Relaxed structures from a DFT study of Ca on Al's site next to Mg on Al's site in AlN (P63mc)

They can include metastable forms and reference structures, such as a clean host or a free molecule. Learned potentials proposed many of the starting structures, and made any amorphous part.

A periodic cell (Al148CaMgN150, charge +1, net moment 1 μB), relaxed in r2SCAN:
300
Lattice="15.5355 0 0 -7.7677 13.4541 0 0 0 14.9367" pbc="T T T"
N 1.552 9.483 1.78
N -0.334 12.749 1.78
N 0.008 1.8 1.9
N 3.101 1.8 1.898
N 6.182 1.83 1.89
N 9.318 1.796 1.907
N 12.468 1.844 1.896
N -1.544 4.49 1.899
N 1.555 4.478 1.898
N 4.656 4.483 1.897
N 7.763 4.49 1.904
N 10.876 4.49 1.901
N -0.014 7.129 1.89
N 3.121 7.131 1.89
N -3.107 7.176 1.9
N 6.216 7.171 1.904
N 9.321 7.176 1.9
N -4.661 9.868 1.9
N -1.544 9.873 1.896
N 4.66 9.864 1.907
N 7.772 9.866 1.901
N -6.206 12.564 1.899
N -3.155 12.569 1.89
N 6.277 12.567 1.896
N 3.417 12.737 1.909
Ca 1.544 11.656 2.25
Al 1.553 0.902 2.491
Al 4.642 0.909 2.492
Al 13.997 0.906 2.49
Al 7.733 1.008 2.524
Al 10.922 1.016 2.527
Al 0.003 3.586 2.491
Al 3.104 3.587 2.491
Al 6.206 3.616 2.498
Al 9.321 3.609 2.493
Al 12.44 3.619 2.497
Al -1.573 6.261 2.499
Al 1.554 6.258 2.492
Al 4.68 6.259 2.498
Al 7.772 6.282 2.494
Al 10.87 6.282 2.49
Al -0.074 8.881 2.523
Al 3.186 8.885 2.524
Al -3.122 8.962 2.49
Al 6.232 8.96 2.493
Al 9.322 8.965 2.49
Al -1.668 11.642 2.523
Al 4.787 11.643 2.527
Al -4.687 11.654 2.499
Al 7.799 11.656 2.497
N 1.555 0.897 4.39
N 4.661 0.898 4.39
N 7.765 0.902 4.4
N 10.876 0.914 4.411
N 13.982 0.898 4.392
N 0 3.59 4.39
N 3.108 3.589 4.39
N 6.213 3.59 4.393
N 9.32 3.59 4.392
N 12.43 3.595 4.395
N -1.554 6.281 4.394
N 1.554 6.28 4.39
N 4.661 6.278 4.393
N 7.769 6.28 4.391
N 10.875 6.282 4.389
N -3.103 8.973 4.388
N -0.001 8.968 4.398
N 3.11 8.966 4.4
N 6.215 8.969 4.392
N 9.323 8.97 4.389
N -4.659 11.66 4.394
N -1.557 11.661 4.398
N 4.675 11.654 4.411
N 7.774 11.66 4.395
N 1.556 11.662 4.523
Al 0.002 1.796 4.981
Al 3.104 1.797 4.983
Al 6.205 1.8 4.996
Al 9.321 1.803 5.003
Al 12.44 1.804 4.997
Al -1.551 4.486 4.987
Al 1.553 4.482 4.983
Al 4.658 4.484 4.988
Al 7.768 4.489 4.985
Al 10.875 4.49 4.984
Al -3.109 7.176 4.984
Al 0.001 7.166 4.996
Al 3.107 7.166 4.996
Al 6.217 7.175 4.985
Al 9.322 7.177 4.983
Al -4.662 9.865 4.984
Al -1.557 9.866 5
Al 1.556 9.867 5.017
Al 4.668 9.863 5.003
Al 7.772 9.866 4.984
Al -6.213 12.561 4.987
Al -3.115 12.564 4.996
Al 0.001 12.56 5.017
Al 3.116 12.563 5.008
Al 6.228 12.563 4.997
N 0.001 1.795 6.878
N 3.107 1.795 6.879
N 6.212 1.797 6.887
N 9.32 1.794 6.896
N 12.43 1.798 6.89
N -1.553 4.486 6.882
N 1.553 4.485 6.879
N 4.66 4.485 6.882
N 7.767 4.486 6.88
N 10.874 4.487 6.88
N -3.108 7.177 6.88
N -0.001 7.175 6.888
N 3.108 7.174 6.887
N 6.214 7.175 6.88
N 9.321 7.176 6.879
N -4.661 9.866 6.88
N -1.553 9.868 6.892
N 1.553 9.853 6.911
N 4.659 9.866 6.896
N 7.769 9.866 6.88
N -6.213 12.559 6.882
N -3.109 12.558 6.888
N -0.012 12.565 6.911
N 3.12 12.566 6.906
N 6.217 12.558 6.89
Al 1.552 0.899 7.471
Al 4.656 0.9 7.475
Al 7.763 0.903 7.489
Al 10.879 0.9 7.49
Al 13.986 0.9 7.475
Al 0 3.587 7.471
Al 3.106 3.588 7.471
Al 6.214 3.593 7.474
Al 9.321 3.594 7.474
Al 12.428 3.593 7.474
Al -1.558 6.277 7.473
Al 1.554 6.275 7.475
Al 4.664 6.277 7.474
Al 7.769 6.28 7.472
Al 10.873 6.28 7.472
Al -3.112 8.968 7.474
Al -0.002 8.965 7.488
Al 3.109 8.964 7.489
Al 6.219 8.968 7.474
Al 9.32 8.968 7.472
Al -4.665 11.659 7.473
Al -1.559 11.662 7.488
Al 1.557 11.663 7.47
Al 4.665 11.664 7.49
Al 7.771 11.659 7.474
N 1.552 0.898 9.368
N 4.656 0.899 9.369
N 7.763 0.899 9.384
N 10.875 0.895 9.389
N 13.984 0.899 9.367
N -0.001 3.588 9.368
N 3.106 3.588 9.368
N 6.213 3.59 9.369
N 9.32 3.593 9.368
N 12.426 3.591 9.368
N -1.558 6.278 9.368
N 1.553 6.275 9.369
N 4.662 6.278 9.369
N 7.768 6.279 9.368
N 10.873 6.279 9.369
N -3.113 8.967 9.369
N -0.003 8.967 9.384
N 3.106 8.966 9.384
N 6.218 8.967 9.368
N 9.32 8.969 9.369
N -4.664 11.658 9.368
N -1.558 11.66 9.384
N 1.554 11.662 9.385
N 4.658 11.663 9.389
N 7.769 11.658 9.368
Al 0 1.795 9.96
Al 3.102 1.796 9.959
Al 6.207 1.799 9.957
Al 9.32 1.803 9.956
Al 12.434 1.798 9.958
Al -1.555 4.483 9.957
Al 1.552 4.481 9.959
Al 4.659 4.484 9.957
Al 7.767 4.488 9.959
Al 10.874 4.486 9.961
Al -3.111 7.173 9.959
Al -0.003 7.166 9.954
Al 3.107 7.168 9.957
Al 6.216 7.175 9.959
Al 9.32 7.176 9.96
Al -4.665 9.865 9.959
Al -1.563 9.862 9.954
Al 1.553 9.868 9.967
Al 4.667 9.862 9.956
Al 7.768 9.866 9.961
Al -6.217 12.559 9.957
Al -3.118 12.561 9.954
Al 0 12.557 9.967
Al 3.104 12.556 9.993
Al 6.22 12.561 9.958
N 9.313 1.809 11.844
N 12.44 1.803 11.847
N -0.003 7.16 11.849
N 4.668 9.853 11.844
N -3.123 12.563 11.849
N 6.227 12.564 11.847
N 0.001 1.796 11.858
N 3.102 1.796 11.857
N 6.202 1.801 11.854
N -1.552 4.484 11.853
N 1.552 4.481 11.857
N 4.657 4.484 11.855
N 7.764 4.488 11.856
N 10.873 4.486 11.86
N -3.111 7.173 11.858
N 3.106 7.163 11.854
N 6.214 7.172 11.856
N 9.32 7.175 11.859
N -4.665 9.866 11.858
N -1.567 9.86 11.85
N 1.548 9.859 11.879
N 7.767 9.866 11.86
N -6.215 12.56 11.853
N -0.01 12.558 11.879
N 3.099 12.553 11.922
Al 1.551 0.898 12.445
Al 4.652 0.901 12.44
Al 7.764 0.919 12.418
Al 10.876 0.936 12.445
Al 13.983 0.898 12.446
Al -0.002 3.586 12.445
Al 3.105 3.587 12.444
Al 6.211 3.594 12.441
Al 12.43 3.592 12.446
Al -1.56 6.271 12.441
Al 1.552 6.271 12.44
Al 4.664 6.274 12.441
Al 7.767 6.279 12.447
Al 10.871 6.278 12.448
Al -0.021 8.949 12.416
Al -3.119 8.963 12.445
Al 3.123 8.956 12.418
Al 9.318 8.968 12.448
Al 4.695 11.643 12.445
Al -4.671 11.66 12.441
Al -1.583 11.653 12.416
Al 7.772 11.661 12.446
Al 9.317 3.597 12.45
Al 6.22 8.963 12.45
Al 1.53 11.648 12.483
N 1.555 0.899 14.347
N 4.655 0.9 14.345
N 7.758 0.93 14.319
N 13.984 0.899 14.349
N 10.876 1.06 14.305
N 0.002 3.589 14.347
N 3.106 3.588 14.345
N 6.209 3.597 14.343
N 12.441 3.619 14.343
N -1.563 6.272 14.341
N 1.553 6.274 14.345
N 4.666 6.271 14.343
N 7.768 6.28 14.348
N 10.871 6.283 14.348
N -0.046 8.921 14.313
N 3.13 8.946 14.319
N -3.118 8.964 14.348
N 9.322 8.966 14.348
N -1.619 11.646 14.313
N 4.802 11.581 14.305
N -4.671 11.657 14.341
N 7.8 11.657 14.343
N 9.305 3.618 14.351
N 6.232 8.942 14.351
N 1.423 11.586 14.425
Al 1.531 9.773 14.807
Al -0.093 12.586 14.807
Mg 3.152 12.584 14.775
Al 0.001 1.795 14.934
Al 3.101 1.798 14.933
Al 6.2 1.811 14.919
Al 9.323 1.825 14.921
Al 12.436 1.827 14.923
Al -1.549 4.488 14.932
Al 1.554 4.478 14.933
Al 4.656 4.483 14.93
Al 7.76 4.496 14.935
Al 10.875 4.49 14.93
Al -0.013 7.145 14.92
Al -3.112 7.17 14.93
Al 3.114 7.156 14.919
Al 6.219 7.165 14.935
Al 9.319 7.175 14.933
Al -4.668 9.866 14.93
Al -1.568 9.859 14.912
Al 4.688 9.854 14.921
Al 7.771 9.866 14.93
Al 6.246 12.549 14.923
Al -6.21 12.561 14.932
Al -3.141 12.562 14.92

A periodic cell (Al148CaMgN150, net moment 2 μB), relaxed in r2SCAN:
300
Lattice="15.5355 0 0 -7.7677 13.4541 0 0 0 14.9367" pbc="T T T"
Al -0.001 1.792 0.001
Al 3.106 1.794 0
Al 6.212 1.796 0
Al 9.32 1.795 0.004
Al 12.428 1.793 0
Al 1.554 4.476 0
Al 4.661 4.482 0
Al 7.766 4.484 0.002
Al 6.215 7.175 0.004
Al 1.553 9.867 0.027
Al 4.668 9.871 0
Al 7.766 9.867 0
Al -6.217 12.558 0.001
Al -3.115 12.562 0
Al 3.114 12.563 0
Al 6.216 12.559 0.005
N 0 1.791 1.901
N 3.104 1.793 1.898
N 6.208 1.797 1.896
N 9.32 1.794 1.903
N 12.431 1.793 1.896
N -1.558 4.468 1.889
N 1.552 4.475 1.898
N 4.66 4.479 1.896
N 7.766 4.484 1.901
N 10.872 4.482 1.898
N -0.011 7.139 1.862
N -3.117 7.17 1.888
N 3.109 7.155 1.883
N 6.213 7.175 1.903
N 9.317 7.175 1.898
N -4.678 9.872 1.889
N -1.591 9.877 1.862
N 4.675 9.875 1.887
N 7.767 9.87 1.896
N -6.217 12.559 1.901
N -3.117 12.562 1.898
N -0.017 12.57 1.883
N 3.121 12.566 1.887
N 6.216 12.559 1.904
N 1.537 9.858 1.981
Al -0.065 8.933 2.374
Al 1.553 0.897 2.489
Al 4.658 0.901 2.488
Al 7.761 0.906 2.492
Al 10.878 0.902 2.494
Al 13.981 0.897 2.491
Al -0.002 3.583 2.488
Al 3.109 3.584 2.488
Al 6.213 3.587 2.49
Al 9.319 3.588 2.492
Al 12.423 3.582 2.485
Al -1.572 6.257 2.462
Al 1.557 6.27 2.472
Al 4.664 6.269 2.492
Al 7.766 6.277 2.492
Al 10.866 6.274 2.487
Al 3.151 8.942 2.489
Al -3.135 8.965 2.462
Al 6.219 8.97 2.494
Al 9.313 8.969 2.485
Al -4.666 11.662 2.488
Al -1.559 11.668 2.472
Al 1.551 11.713 2.489
Al 4.661 11.661 2.493
Al 7.767 11.661 2.491
N -0.377 8.752 4.264
N 3.309 8.852 4.334
N 1.552 11.894 4.334
N 1.554 0.898 4.389
N 4.657 0.904 4.388
N 7.744 0.945 4.39
N 10.895 0.94 4.39
N 13.986 0.9 4.393
N 0.001 3.586 4.391
N 3.11 3.582 4.388
N 6.216 3.589 4.389
N 9.319 3.594 4.39
N 12.421 3.586 4.384
N -1.605 6.227 4.358
N 4.69 6.235 4.39
N 1.563 6.275 4.374
N 7.771 6.274 4.39
N 10.862 6.272 4.387
N -3.178 8.952 4.358
N 6.261 8.966 4.39
N 9.315 8.965 4.384
N -4.662 11.663 4.391
N -1.552 11.671 4.374
N 4.662 11.662 4.397
N 7.772 11.663 4.393
Al 0.004 1.791 4.982
Al 3.104 1.793 4.982
Al 6.202 1.811 4.984
Al 9.321 1.802 4.977
Al 12.438 1.803 4.985
Al -1.567 4.45 4.986
Al 1.563 4.473 4.982
Al 4.669 4.466 4.984
Al 7.766 4.484 4.979
Al 10.87 4.482 4.979
Al -0.044 7.026 4.997
Al 3.155 7.137 4.977
Al -3.127 7.164 4.975
Al 6.221 7.172 4.977
Al 9.316 7.174 4.979
Ca 1.443 9.803 4.958
Al -4.698 9.873 4.986
Al -1.706 9.904 4.997
Al 4.707 9.853 4.977
Al 7.78 9.871 4.985
Al -6.215 12.563 4.982
Al -3.113 12.572 4.982
Al -0.01 12.619 4.977
Al 3.118 12.605 4.977
Al 6.217 12.559 4.982
N 0.001 7.038 6.835
N -1.672 9.937 6.835
N 0.002 1.791 6.881
N 3.106 1.794 6.88
N 6.209 1.802 6.885
N 9.321 1.798 6.883
N 12.435 1.798 6.884
N -1.565 4.459 6.881
N 1.568 4.463 6.88
N 4.664 4.477 6.885
N 7.767 4.485 6.881
N 10.874 4.485 6.88
N -3.106 7.176 6.876
N 3.117 7.167 6.887
N 6.218 7.174 6.883
N 9.32 7.176 6.88
N -4.689 9.87 6.881
N 4.693 9.867 6.886
N 7.774 9.871 6.884
N -6.216 12.561 6.881
N -3.119 12.582 6.88
N -0.003 12.571 6.887
N 3.124 12.586 6.886
N 6.218 12.56 6.884
N 1.657 9.927 7.199
Al 1.555 0.898 7.471
Al 4.656 0.907 7.475
Al 7.762 0.912 7.475
Al 10.883 0.917 7.475
Al 13.985 0.898 7.472
Al 0.003 3.584 7.468
Al 3.113 3.58 7.475
Al 6.217 3.59 7.476
Al 9.32 3.592 7.47
Al 12.423 3.584 7.476
Al -1.555 6.253 7.469
Al 1.555 6.259 7.472
Al 4.671 6.267 7.475
Al 7.77 6.277 7.47
Al 10.875 6.279 7.468
Mg -0.09 8.918 7.528
Al 3.2 8.935 7.532
Al -3.131 8.981 7.469
Al 6.236 8.967 7.475
Al 9.314 8.967 7.476
Al -4.662 11.665 7.468
Al -1.571 11.672 7.472
Al 4.665 11.663 7.473
Al 7.77 11.663 7.472
Al 1.57 11.759 7.532
N 1.554 0.898 9.371
N 4.66 0.902 9.374
N 7.767 0.903 9.375
N 10.878 0.904 9.376
N 13.983 0.899 9.371
N 0.001 3.587 9.369
N 3.11 3.586 9.374
N 6.217 3.59 9.374
N 9.322 3.59 9.37
N 12.427 3.589 9.374
N -1.551 6.277 9.374
N 1.558 6.276 9.379
N 4.665 6.276 9.375
N 7.77 6.279 9.37
N 10.877 6.28 9.368
N -3.107 8.973 9.374
N 3.133 8.961 9.42
N 6.222 8.969 9.376
N 9.322 8.968 9.374
N -4.661 11.662 9.369
N -1.554 11.666 9.379
N 1.559 11.687 9.42
N 4.663 11.662 9.378
N 7.77 11.661 9.371
N 0.004 8.973 9.544
Al 0.002 1.795 9.959
Al 3.106 1.794 9.963
Al 6.213 1.798 9.963
Al 9.322 1.799 9.962
Al 12.432 1.798 9.963
Al -1.553 4.484 9.959
Al 1.555 4.481 9.96
Al 4.663 4.482 9.963
Al 7.77 4.486 9.961
Al 10.875 4.487 9.959
Al -3.104 7.178 9.957
Al 0.005 7.168 9.991
Al 3.11 7.161 9.98
Al 6.218 7.175 9.962
Al 9.323 7.175 9.959
Al -4.661 9.869 9.959
Al -1.559 9.875 9.991
Al 1.563 9.872 9.985
Al 4.681 9.873 9.983
Al 7.773 9.869 9.963
Al -6.213 12.559 9.959
Al -3.11 12.561 9.96
Al -0.011 12.568 9.98
Al 3.123 12.572 9.983
Al 6.219 12.561 9.961
N 0 1.793 11.858
N 3.106 1.794 11.861
N 6.213 1.796 11.861
N 9.322 1.797 11.86
N 12.43 1.794 11.86
N -1.555 4.48 11.858
N 1.555 4.479 11.858
N 4.661 4.484 11.861
N 7.768 4.485 11.86
N 10.873 4.485 11.858
N -3.11 7.175 11.857
N 0 7.16 11.893
N 3.11 7.174 11.876
N 6.216 7.175 11.86
N 9.32 7.175 11.858
N -4.666 9.869 11.858
N -1.567 9.875 11.893
N 1.572 9.877 11.891
N 4.668 9.869 11.877
N 7.768 9.868 11.86
N -6.215 12.559 11.858
N -3.112 12.562 11.858
N 0 12.561 11.876
N 3.112 12.563 11.877
N 6.217 12.559 11.859
Al 1.553 0.897 12.449
Al 4.659 0.9 12.449
Al 13.983 0.898 12.449
Al 0 3.585 12.446
Al 3.108 3.586 12.449
Al 6.215 3.589 12.449
Al 9.321 3.589 12.45
Al 12.426 3.587 12.446
Al -1.561 6.271 12.448
Al 7.768 6.278 12.45
Al 10.872 6.277 12.445
Al -3.118 8.967 12.448
Al 0.006 8.973 12.436
Al 9.319 8.969 12.446
Al -4.663 11.663 12.446
Al 7.769 11.662 12.449
Al 7.768 0.904 12.452
Al 10.876 0.904 12.454
Al 1.558 6.268 12.454
Al 4.666 6.276 12.452
Al 3.112 8.972 12.467
Al 6.221 8.967 12.454
Al -1.561 11.671 12.454
Al 1.558 11.664 12.467
Al 4.667 11.665 12.456
N 1.552 0.897 14.348
N 4.659 0.9 14.347
N 7.767 0.904 14.347
N 10.873 0.901 14.348
N 13.982 0.897 14.348
N 0 3.584 14.345
N 3.108 3.586 14.347
N 6.214 3.588 14.347
N 9.319 3.588 14.348
N 12.423 3.585 14.344
N -1.566 6.269 14.343
N 1.559 6.268 14.346
N 4.666 6.275 14.347
N 7.766 6.277 14.348
N 10.868 6.275 14.344
N -3.122 8.964 14.343
N 6.217 8.966 14.348
N 9.316 8.968 14.344
N -4.664 11.662 14.345
N -1.561 11.671 14.346
N 4.665 11.663 14.348
N 7.767 11.661 14.348
N 0 8.97 14.362
N 3.105 8.971 14.371
N 1.553 11.659 14.371
Al -1.557 4.475 14.93
Al 10.872 4.483 14.935
Al -3.117 7.171 14.927
Al -0.004 7.157 14.903
Al 3.111 7.166 14.933
Al 9.317 7.175 14.935
Al -4.672 9.869 14.93
Al -1.572 9.873 14.903
Al -0.007 12.566 14.933

A periodic cell (Al148CaMgN150, charge -1, net moment 1 μB), relaxed in r2SCAN:
300
Lattice="15.5355 0 0 -7.7677 13.4541 0 0 0 14.9367" pbc="T T T"
Al 0 1.795 0.001
Al 3.106 1.796 0.003
Al 6.211 1.801 0.001
Al -1.549 4.493 0.001
Al 1.554 4.484 0.003
Al 4.658 4.484 0.001
Al 7.758 4.492 0.002
Al -3.109 7.174 -0.001
Al -0.011 7.163 0.004
Al 3.111 7.17 0.001
Al 6.215 7.165 0.002
Al 9.319 7.175 -0.001
Al -4.663 9.867 -0.001
Al -6.205 12.559 0.001
Al -3.124 12.556 0.004
N 1.551 9.584 1.812
N -0.246 12.698 1.812
N 0.008 1.799 1.903
N 3.1 1.799 1.902
N 6.179 1.845 1.9
N 9.314 1.797 1.907
N 12.469 1.849 1.896
N -1.549 4.487 1.903
N 1.554 4.478 1.902
N 4.657 4.484 1.901
N 7.762 4.492 1.905
N 10.871 4.489 1.904
N -0.028 7.124 1.902
N 3.133 7.121 1.9
N -3.114 7.173 1.903
N 6.217 7.168 1.905
N 9.318 7.175 1.901
N -4.667 9.863 1.903
N -1.557 9.866 1.897
N 4.659 9.86 1.907
N 7.768 9.863 1.904
N -6.211 12.561 1.903
N -3.167 12.56 1.902
N 6.281 12.566 1.896
N 3.485 12.776 1.876
Ca 1.63 11.706 2.332
Al 1.555 0.899 2.49
Al 4.654 0.899 2.484
Al 7.714 0.931 2.484
Al 13.993 0.904 2.488
Al 10.915 1.023 2.526
Al 0.002 3.59 2.49
Al 3.106 3.588 2.49
Al 6.203 3.606 2.497
Al 9.311 3.596 2.491
Al 12.438 3.62 2.496
Al -1.566 6.269 2.497
Al 1.552 6.273 2.484
Al 4.67 6.261 2.497
Al 7.769 6.28 2.494
Al 10.87 6.282 2.49
Al -0.009 8.921 2.482
Al 3.109 8.908 2.484
Al -3.107 8.971 2.487
Al 6.216 8.958 2.491
Al 9.321 8.965 2.49
Al 4.789 11.634 2.526
Al -4.677 11.656 2.497
Al -1.601 11.678 2.482
Al 7.8 11.654 2.496
N 1.553 0.896 4.392
N 4.658 0.898 4.39
N 7.761 0.905 4.395
N 10.877 0.917 4.414
N 13.981 0.898 4.394
N -0.002 3.589 4.392
N 3.106 3.588 4.392
N 6.212 3.594 4.398
N 9.319 3.592 4.394
N 12.429 3.595 4.396
N -1.56 6.277 4.398
N 1.552 6.277 4.39
N 4.664 6.275 4.398
N 7.769 6.28 4.394
N 10.872 6.28 4.391
N -3.109 8.969 4.39
N -0.002 8.965 4.393
N 3.11 8.961 4.395
N 6.215 8.967 4.394
N 9.321 8.968 4.391
N -4.666 11.657 4.398
N -1.56 11.662 4.393
N 4.678 11.653 4.414
N 7.774 11.658 4.396
N 1.567 11.669 4.596
Al 0.001 1.796 4.979
Al 3.107 1.794 4.978
Al 6.21 1.796 4.981
Al 9.311 1.796 4.991
Al 12.435 1.803 4.995
Al -1.552 4.488 4.985
Al 1.553 4.486 4.978
Al 4.658 4.484 4.986
Al 7.765 4.487 4.983
Al 10.872 4.488 4.982
Al -3.109 7.178 4.98
Al -0.001 7.177 4.979
Al 3.106 7.172 4.981
Al 6.214 7.174 4.983
Al 9.321 7.176 4.982
Al -4.66 9.865 4.98
Al -1.549 9.87 4.975
Al 1.554 9.868 5.004
Al 4.656 9.858 4.991
Al 7.768 9.864 4.982
Al -6.212 12.558 4.985
Al -3.108 12.557 4.979
Al 0.001 12.558 5.004
Al 3.118 12.564 5.026
Al 6.225 12.56 4.995
N 0.001 1.796 6.878
N 3.105 1.795 6.878
N 6.209 1.8 6.882
N 9.32 1.795 6.892
N 12.433 1.801 6.891
N -1.553 4.485 6.882
N 1.553 4.483 6.878
N 4.658 4.484 6.883
N 7.766 4.487 6.881
N 10.874 4.487 6.88
N -3.11 7.175 6.88
N -0.003 7.171 6.881
N 3.108 7.169 6.882
N 6.215 7.175 6.881
N 9.32 7.176 6.881
N 1.553 9.842 6.91
N -4.663 9.865 6.88
N -1.555 9.866 6.881
N 4.66 9.866 6.892
N 7.769 9.865 6.88
N -6.214 12.559 6.882
N -3.114 12.559 6.881
N -0.022 12.571 6.91
N 3.136 12.575 6.92
N 6.222 12.559 6.891
Al 1.555 11.662 7.436
Al 1.553 0.898 7.47
Al 4.658 0.898 7.467
Al 7.76 0.901 7.48
Al 10.879 0.903 7.491
Al 13.985 0.9 7.473
Al 0 3.588 7.47
Al 3.105 3.587 7.47
Al 6.212 3.589 7.47
Al 9.32 3.591 7.47
Al 12.428 3.594 7.473
Al -1.555 6.279 7.468
Al 1.552 6.277 7.467
Al 4.66 6.277 7.47
Al 7.767 6.279 7.471
Al 10.873 6.28 7.471
Al -3.108 8.97 7.467
Al -0.003 8.965 7.476
Al 3.106 8.962 7.48
Al 6.215 8.968 7.47
Al 9.321 8.969 7.471
Al -4.662 11.66 7.468
Al -1.56 11.661 7.476
Al 4.667 11.662 7.491
Al 7.772 11.658 7.473
N 1.553 0.898 9.368
N 4.657 0.899 9.364
N 7.763 0.902 9.374
N 10.876 0.9 9.387
N 13.986 0.9 9.365
N 0 3.588 9.368
N 3.105 3.588 9.368
N 6.213 3.59 9.367
N 9.32 3.595 9.365
N 12.427 3.593 9.367
N -1.557 6.278 9.365
N 1.552 6.275 9.364
N 4.661 6.277 9.367
N 7.768 6.279 9.369
N 10.873 6.279 9.369
N -3.113 8.967 9.364
N -0.006 8.966 9.373
N 3.108 8.964 9.374
N 6.219 8.966 9.365
N 9.32 8.968 9.369
N -4.664 11.659 9.365
N -1.561 11.658 9.373
N 1.555 11.662 9.36
N 4.663 11.661 9.387
N 7.771 11.658 9.367
Al 0.001 1.795 9.962
Al 3.106 1.794 9.96
Al 6.209 1.796 9.958
Al 9.316 1.801 9.955
Al 12.433 1.798 9.958
Al -1.554 4.486 9.958
Al 1.553 4.485 9.96
Al 4.659 4.485 9.958
Al 7.766 4.486 9.959
Al 10.873 4.486 9.961
Al -3.109 7.176 9.958
Al -0.001 7.172 9.955
Al 3.105 7.172 9.958
Al 6.214 7.175 9.959
Al 9.32 7.176 9.961
Al -4.662 9.866 9.958
Al -1.559 9.864 9.954
Al 1.552 9.871 9.954
Al 4.663 9.86 9.955
Al 7.767 9.866 9.961
Al -6.214 12.558 9.958
Al -3.111 12.559 9.955
Al 0.002 12.555 9.954
Al 3.099 12.554 9.983
Al 6.22 12.561 9.958
N 9.31 1.809 11.838
N 12.444 1.805 11.843
N -0.002 7.164 11.847
N -1.564 9.861 11.845
N 4.667 9.85 11.838
N -3.119 12.562 11.847
N 6.231 12.566 11.843
N 0.004 1.797 11.859
N 3.105 1.795 11.858
N 6.204 1.799 11.851
N -1.551 4.487 11.853
N 1.553 4.484 11.858
N 4.658 4.484 11.855
N 7.764 4.488 11.855
N 10.873 4.486 11.859
N -3.11 7.174 11.856
N 3.105 7.166 11.851
N 6.214 7.172 11.855
N 9.319 7.175 11.859
N -4.664 9.866 11.856
N 1.549 9.859 11.853
N 7.767 9.865 11.859
N -6.212 12.56 11.853
N -0.009 12.558 11.853
N 3.101 12.555 11.903
Al 1.554 0.897 12.449
Al 4.659 0.897 12.449
Al 7.766 0.904 12.433
Al 10.873 0.933 12.441
Al 13.982 0.898 12.447
Al -0.001 3.589 12.449
Al 3.106 3.588 12.448
Al 6.211 3.589 12.447
Al 12.431 3.593 12.449
Al -1.555 6.278 12.447
Al 1.551 6.278 12.449
Al 4.659 6.277 12.447
Al 7.765 6.278 12.45
Al -3.11 8.968 12.449
Al -0.011 8.96 12.433
Al 3.112 8.965 12.433
Al 4.69 11.643 12.441
Al -4.663 11.661 12.447
Al -1.568 11.657 12.433
Al 7.772 11.661 12.449
Al 9.316 3.591 12.453
Al 10.873 6.279 12.451
Al 6.214 8.965 12.453
Al 9.32 8.97 12.451
Al 1.525 11.645 12.495
N 1.555 0.899 14.349
N 4.656 0.899 14.349
N 7.76 0.925 14.319
N 13.986 0.9 14.349
N 10.877 1.065 14.289
N 0.002 3.59 14.349
N 3.106 3.588 14.347
N 6.208 3.595 14.343
N 12.442 3.622 14.344
N -1.561 6.275 14.342
N 1.552 6.275 14.349
N 4.663 6.271 14.343
N 7.767 6.279 14.348
N 10.872 6.282 14.349
N -0.041 8.928 14.314
N -3.118 8.964 14.347
N 3.126 8.95 14.319
N 9.322 8.966 14.349
N -1.611 11.647 14.314
N 4.807 11.58 14.289
N -4.668 11.657 14.342
N 7.803 11.657 14.344
N 9.305 3.618 14.352
N 6.231 8.942 14.352
N 1.428 11.589 14.387
Mg 3.147 12.581 14.775
Al 9.32 1.812 14.923
Al 12.429 1.824 14.921
Al 10.873 4.487 14.933
Al 1.529 9.792 14.908
Al -1.557 9.865 14.926
Al 4.675 9.857 14.923
Al 7.768 9.865 14.933
Al 6.24 12.544 14.921
Al -0.078 12.574 14.908
